An O atom (bonded to C, and to Si of the surface) of intact adsorbed acetylacetone (enol) on clean Si0.5Ge0.5(100)-p(2×2) with buckled dimers (adsorption density 0.82 nm⁻²) was studied in r²SCAN ΔSCF on r²SCAN+rVV10 geometries (remark: one random arrangement of the alloy), where its O 1s binding energy (referenced to the vacuum level of the adsorbate-free surface, calibrated to one measured line) equals 536.83 eV. the transition state of the gas-phase ligand exchange Ti(N(CH3)2)3Cp + Si2H6 → TiH(N(CH3)2)2Cp + CH3N(CH3)SiH2SiH3 (reaction path with 2S+1 = 1) was studied in ωB97X-D3(BJ), where its interatomic distance R(Ti-N) of the cleaving bond equals 2.06 Å, its Mayer bond order (MBO) of the Ti–N bond being broken equals 0.68, its interatomic distance R(Si-H) of the cleaving bond equals 1.50 Å, its Mayer bond order (MBO) of the Si–H bond being broken equals 0.80, its incipient Ti–H bond distance equals 2.37 Å and its Mayer bond order between the bond-forming Ti and H atoms equals 0.15. Within transition-state theory on PBEsol with r²SCAN+rVV10's prefactor, a single titanium adatom at a close-packed step of W(110) (remark: the same calculation in r2SCAN+rVV10 missed its lab check on barriers) is found to have a downhill hop rate across the step edge, per path, 25 °C of 1e-14 s⁻¹, a downhill hop rate across the step edge, per path, 100 °C of 2.3e-09 s⁻¹, a downhill hop rate across the step edge, per path, 250 °C of 0.0028 s⁻¹ and a downhill hop rate across the step edge, per path, 400 °C of 6.9 s⁻¹. Within LAK ΔSCF on r²SCAN geometries, a Ga atom (neighbours O at 1.80, 1.81, 1.84 and 1.89 Å; nearest metal Ga at 3.13 Å; 2.36 Å from the defect) at interstitial H (charge +1; as a hydroxyl; nearest metals Ga at 2.4 Å, Zn at 2.5 Å, Zn at 2.5 Å, Ga at 2.6 Å and Ga at 2.8 Å) in amorphous Ga-Zn oxide (Ga:Zn = 5:1) (remark: not checked against measurements; a learned potential made the glass; without the cell's charged background, about 0.2 eV higher per unit of positive charge) is found to have a Ga 2p core-level binding energy shift relative to the Ga average in the defect-free film of -0.19 eV. substitutional F at the O site in a-InGaZnO with In:Ga:Zn = 3:1:1 (O site originally coordinated by Zn (1.91 Å) and two In (2.02 and 2.03 Å)) was studied in DD-PBE0 (remark: a learned potential made the glass; not checked against measurements; one site in one model), where its Fermi level, counted upwards from the conduction band minimum, at which the ion takes two electrons and parts into a neutral O vacancy and a distant ion (charge +1) equals 0.01 eV. Si(OCH3)4 + NH2 → Si(OCH2)(OCH3)3 + NH3 (abstraction, gas phase) was studied in PBE0-D3(BJ)//ωB97X-D3(BJ) (remark: the same calculation in ωB97M-V missed its lab check on activation energies), where its activation enthalpy at 298 K relative to the separated reactants on the doublet surface equals 6.5 kJ mol⁻¹. Within PBE0-D3(BJ)/SMD//B3LYP-D4, the aqueous Si(SiH3)(OH)2-H + NH2O⁻ reaction (Si-H cleavage, Si cluster model) (3 additional explicit water molecules, 1 M etchant, associative mechanism) (remark: this method missed its lab check) is found to have a free energy of the pre-reaction complex with respect to the isolated reactants at 25 °C of -30.3 kJ mol⁻¹, a first transition-state free energy with respect to infinitely separated reactants (silicon–oxygen bond formation and hydrogen transfer, 25 °C) of 3.4 kJ mol⁻¹, a Gibbs free energy at 25 °C of adduct intermediate Int1 referenced to the infinitely separated reactants of -7.2 kJ mol⁻¹, a Gibbs energy of the Si–H cleavage transition state (TS2) at 25 °C measured from the reactants at infinite separation of 37.2 kJ mol⁻¹, a G(INT2) − G(separated reactants) at 25 °C (bond broken, new group on the center) of 3.5 kJ mol⁻¹ and a G(TS3, H transfer) − G(isolated reactants) at 25 °C of 6.7 kJ mol⁻¹. the gas-phase formation of Al(CH3)I2 and CH4 from Al(CH3)2I and HI by protonolysis was studied in transition-state theory with Eckart tunneling on PBE0-D3(BJ)//ωB97X-D3(BJ) (remark: the same calculation in ωB97M-V missed its lab check on rates), where its log10 of the bimolecular rate constant in cm³/(molecule·s) at 100 °C (high-pressure limit) equals -13.7, its log10 of the bimolecular rate constant in cm³/(molecule·s) at 200 °C (high-pressure limit) equals -13.6, its log10 of the bimolecular rate constant in cm³/(molecule·s) at 300 °C (high-pressure limit) equals -13.5 and its log10 of the bimolecular rate constant in cm³/(molecule·s) at 400 °C (high-pressure limit) equals -13.4. Within rev-vdW-DF2, solid Al(C5H15N2Si)3 (C5H15N2Si has SMILES CN(C)[N-][Si](C)(C)C) (molecular crystal, space group P-1, 4 formula units per primitive cell, hypothetical packing copied from the In analogue) is found to have an average Al-N bond distance of 1.830 Å, an intermolecular d_min(H···H) of 2.08 Å, a closest approach of nitrogen and hydrogen atoms in different molecules of 2.69 Å and a closest approach of carbon and hydrogen atoms in different molecules of 2.85 Å. Within ωB97X-D3(BJ), the reactant complex of the gas-phase silylation Cu(acac)2 + SiHCl3 → Cu(SiCl3)(acac) + Hacac (doublet; Hacac: acetylacetone (enol), acac: acetylacetonate) is found to have a H-O bond distance (bond that forms during the reaction) of 2.63 Å and a H-O Mayer bond order (bond formed by the reaction) of 0.00. Within ωB97M-V//ωB97X-D3(BJ), the gas-phase dissociative electron attachment e⁻ + TePhCl → TePh + Cl⁻ (remark: not checked against measurements) is found to have a 0 K thermochemical threshold energy of -1.03 eV. Within transition-state theory on RPBE with PBEsol's prefactor, a single Sn atom adsorbed on Hf(0001) (remark: the same calculation in r2SCAN+rVV10 missed its lab check on barriers; the slab's magnetism may be an artefact; only a scale, as the barrier is under 3 kT) is found to have a surface-diffusion hop rate per path, lowest-barrier direction, 400 °C of 1.1e+11 s⁻¹.